First-principles data

When BaH2(100) [Pnma] on AlAs(110) [F-43m] is calculated with r2SCAN+rVV10, the work of interfacial separation is 1.23 J/m2, the minimum interfacial distance is 1.66 Å and the interfacial dipole shift is -1.61 eV. We ran r2SCAN+rVV10 on GaN(10-10) [P63mc] on NaNO3(10-14) [R-3c], lattice match 2 and found that its work of interfacial separation is 0.868 J/m2, its minimum interfacial distance is 2.07 Å and its interfacial dipole shift is 0.927 eV. When KMgF3(100) [Pm-3m] on Ba2OTe(001) [P4/nmm] is calculated with r2SCAN+rVV10, the work of interfacial separation is 0.378 J/m2, the minimum interfacial distance is 2.86 Å and the interfacial dipole shift is -0.205 eV. We ran r2SCAN+rVV10 on CaGe2O5(10-1) [P-1] on TiO2(101) [I41/amd] and found that its work of interfacial separation is 1.34 J/m2, its minimum interfacial distance is 1.85 Å and its interfacial dipole shift is -0.902 eV. When MgO(100) [Fm-3m] on Gd2O3(110) [Ia-3] is calculated with r2SCAN+rVV10, the work of interfacial separation is 1.03 J/m2, the minimum interfacial distance is 2.11 Å and the interfacial dipole shift is 0.352 eV. We ran r2SCAN+rVV10 on CaI2(0001) [P-3m1] on BaI2(001) [Pnma] and found that its work of interfacial separation is 0.149 J/m2, its minimum interfacial distance is 3.72 Å and its interfacial dipole shift is -0.265 eV. We ran r2SCAN+rVV10 on CuSe2(010) [Pnnm] on K3Sb(10-11) [P63/mmc] (remark: this method failed a lab check: work of separation) and found that its work of interfacial separation is 0.860 J/m2. When NbIr3(100) [Pm-3m] on BaZrO3(100) [Pm-3m] is calculated with r2SCAN+rVV10 (remark: this method failed a lab check: work of separation), the work of interfacial separation is 1.84 J/m2. When P4/mmm Ba2Nb5O9(001) on Fm-3m CaSe(100) is calculated with r2SCAN+rVV10 (remark: this method failed a lab check: work of separation), the work of interfacial separation is 1.47 J/m2. We ran r2SCAN+rVV10 on PdCoO2(0001) [R-3m] on NdTe(100) [Fm-3m], lattice match 2 and found that its work of interfacial separation is 4.22 J/m2, its minimum interfacial distance is 2.21 Å and its work function of PdCoO2 minus that of NdTe is 4.80 eV. We ran r2SCAN+rVV10 on TiAl(101) [P4/mmm] on Ni(111) [Fm-3m] and found that its work of interfacial separation is 4.74 J/m2, its minimum interfacial distance is 2.27 Å and its work function of TiAl minus that of Ni is -0.540 eV. We ran r2SCAN+rVV10 on P21/c TaON(11-1) on P21/c Ag2SiS3(001) and found that its work of interfacial separation is 0.506 J/m2, its minimum interfacial distance is 2.27 Å and its interfacial dipole shift is -0.0807 eV. When CuGaSe2(101) [I-42d] on Cu2ZnGeSe4(101) [I-42m] is calculated with r2SCAN+rVV10, the work of interfacial separation is 1.35 J/m2, the minimum interfacial distance is 2.38 Å and the interfacial dipole shift is -0.374 eV. When ZrCl2(0001) [R3m] on PtS(100) [P42/mmc] is calculated with r2SCAN+rVV10, the work of interfacial separation is 0.512 J/m2, the minimum interfacial distance is 2.56 Å and the interfacial dipole shift is -1.24 eV. We ran r2SCAN+rVV10 on ZrO2(001) [P42/nmc] on CaS(100) [Fm-3m] and found that its work of interfacial separation is 0.545 J/m2, its minimum interfacial distance is 2.51 Å and its interfacial dipole shift is 0.546 eV. We ran r2SCAN+rVV10 on Pt(111) [Fm-3m] on Ta5Ge3(101) [I4/mcm] and found that its work of interfacial separation is 5.39 J/m2, its minimum interfacial distance is 2.48 Å and its work function of Pt minus that of Ta5Ge3 is 1.81 eV. We ran r2SCAN+rVV10 on CdCl2(0001) [R-3m] on InGaO3(0001) [P63/mmc] and found that its work of interfacial separation is 0.199 J/m2, its minimum interfacial distance is 3.17 Å and its interfacial dipole shift is -0.139 eV. When FeCo(110) [Pm-3m] on ZnAl2O4(110) [Fd-3m] is calculated with r2SCAN+rVV10 (remark: this method failed a lab check: work of separation), the work of interfacial separation is 1.46 J/m2. We ran r2SCAN+rVV10 on Ni(100) [Fm-3m] on LiF(100) [Fm-3m] (remark: this method failed a lab check: work of separation) and found that its work of interfacial separation is 0.432 J/m2. When V(110) [Im-3m] on ZnS(110) [F-43m] is calculated with r2SCAN+rVV10 (remark: this method failed a lab check: work of separation), the work of interfacial separation is 2.52 J/m2. When I4/mcm TiSb2(110) on Fm-3m NaI(100), fit 2 is calculated with r2SCAN+rVV10 (remark: this method failed a lab check: work of separation), the work of interfacial separation is 0.272 J/m2. We ran r2SCAN+rVV10 on Pmmn RuB2(110) on Fm-3m CdF2(111) (remark: this method failed a lab check: work of separation) and found that its work of interfacial separation is 1.13 J/m2. We ran r2SCAN+rVV10 on ZrS2(0001) [P-3m1] on AlNbO4(001) [C2/m] and found that its work of interfacial separation is 0.319 J/m2, its minimum interfacial distance is 3.07 Å and its interfacial dipole shift is -0.113 eV. When ZnGeN2(100) [Pna21] on 4H SiC(10-10), lattice match 2 is calculated with r2SCAN+rVV10, the work of interfacial separation is 3.08 J/m2, the minimum interfacial distance is 1.65 Å and the interfacial dipole shift is 0.111 eV.